DFT results

formula	system	theory	remark	harmonic adsorption entropy at 250 °C and 1 bar [J/(mol K)]
amorphous HfO2 surface with an OH density of 6.7 nm⁻²	tetrakis(ethylmethylamido)hafnium adsorbed, supercell area of 1.19 nm²	r2SCAN+rVV10	crowded by its periodic images; includes a rearrangement of the surface; one patch of a glass that a learned potential made	-296